Calculated properties

With OFR2, we obtain for S [P3221] (at 1.5 GPa) an average electron effective mass of 0.68 m₀.
Calculations on a 2D slab of NbSe₂Cl₂ (in-plane uniaxial ε = +1%, ⊥ shortest lattice translation) with HSE12 yield an average electron effective mass of 1.40 m₀.
Calculations on ilmenite-type ZnSiO₃ with SG4 yield an average electron effective mass of 0.34 m₀.
With vdW-DF-cx, we obtain for In₂YRbBr₆ [R3] (with the lattice vectors of RbYIn₂Cl₆) an average electron effective mass of 1.64 m₀.
With r2SCAN+rVV10, we obtain for Rb2Pb2AsP [R3m] (on the lattice of Cs2Pb2AsP) an average electron effective mass of 0.33 m₀.
Calculations on H₆SeSBr₂ [R3m] (biaxially strained by +0.5% in the (0001) plane) with HSE06+D3 yield an average electron effective mass of 0.34 m₀.
With rVV10, we obtain for C₇H₄Br₂O [P2₁/m] an average electron effective mass of 4.16 m₀.
Calculations on Ni₃PtO₆ [R3] with r2SCAN meta-GGA (remark: not the ground state) yield an average electron effective mass of 0.86 m₀.
With HSE06 hybrid DFT, we obtain for Ag7Zr6F31 [R-3] (+1% uniaxial strain along [11-20], other dimensions held) an average electron effective mass of 0.72 m₀.
Calculations on CS₁₄ [R3̄m] (at 1 GPa) with r2SCAN+D3(BJ) yield an average electron effective mass of 0.53 m₀.
With HSE06 hybrid DFT, we obtain for HgAu₂SiSSe₃ [Cm] (remark: doubtful: it relaxed to a cell whose proportions differ from the given one's by over 8%) an average electron effective mass of 0.44 m₀.
With mBEEF, we obtain for BiSr₅PO₂ [Cm] an average electron effective mass of 0.24 m₀.
Calculations on Sc₂Pb₂O₅ [C2/m] with DFT-LDA (remark: doubtful) yield an average electron effective mass of 0.80 m₀.
With r2SCAN meta-GGA, we obtain for CdPb₃Se₂Te₂ [R3̄m] an average electron effective mass of 0.17 m₀.
Calculations on GaSnAgF₆ [P3] with r2SCAN+rVV10 (remark: doubtful) yield an average electron effective mass of 0.82 m₀.
Calculations on Ag₃AsS₄ [Pmn2₁] with DFT (PBEsol) (remark: doubtful: the gap is so narrow that the bands may be inverted) yield an average electron effective mass of 0.08 m₀.
With r2SCAN+D4, we obtain for C₂HCl₅ [Pnma] an average electron effective mass of 1.77 m₀.
Calculations on C₄H₃Cl₂NS [P2₁/c] (at 3 GPa) with rVV10 yield an average electron effective mass of 1.31 m₀.
Calculations on Au₃RbS₂ [C2/m] with DFT (PBEsol) yield an average electron effective mass of 0.39 m₀.
With SCAN+rVV10, we obtain for RuGdNaH₆ [F4̄3m] an average electron effective mass of 0.68 m₀.
With DFT (PBEsol), we obtain for OsCsF₆ [R3̄m] (remark: doubtful: two programs disagree under PBEsol) an average electron effective mass of 4.92 m₀.
Calculations on AsFCl₂ [Cm] (at 4 GPa) with optB88-vdW yield an average electron effective mass of 0.67 m₀.
Calculations on ordered Cd₀.₃₇₅Mg₀.₆₂₅Se₀.₅Te₀.₅ [R3m] with r2SCAN meta-GGA yield an average electron effective mass of 0.20 m₀.
With r2SCAN meta-GGA, we obtain for MoY₂O₆ [Aea2] (with the lattice vectors of Bi₂MoO₆) (remark: doubtful) an average electron effective mass of 4.68 m₀.
With rev-vdW-DF2, we obtain for MoW₂Se₆ [P6̄m2] (at 1 GPa) an average electron effective mass of 0.53 m₀.
With PBEsol+D3, we obtain for Be₄CsAs₃ [P4/mmm] (-1.5% uniaxial deformation along [001]) an average electron effective mass of 0.34 m₀.
Calculations on MgHgSn2Sb4 [I-4] with HISS yield an average electron effective mass of 0.03 m₀.
Calculations on Mo₂PbSrO₈ [I4̄] (with the lattice vectors of CaPbMo₂O₈) with r2SCAN meta-GGA yield an average electron effective mass of 1.77 m₀.
Calculations on SnCdPbS₃ [P3m1] with r2SCAN meta-GGA yield an average electron effective mass of 0.27 m₀.
With optB88-vdW, we obtain for C₁₂H₁₆Cl₄N₂O₆Pt [P1̄] an average electron effective mass of 2.31 m₀.
Calculations on YOBr [R3̄m] with r2SCAN+rVV10 yield an average electron effective mass of 1.22 m₀.
With r2SCAN+D4, we obtain for BSe [R3̄m] (at 2 GPa) an average electron effective mass of 0.33 m₀.